monoclinic Rb3MgAu10 [P2/m, monoclinic] was studied in DFT-r2SCAN, where its ΔEf equals -0.3 eV/atom.

tetragonal HgBe2Te3 [I-4m2, tetragonal] was studied in DFT-r2SCAN, where its net magnetic moment μ equals 0.0 μ_B/atom.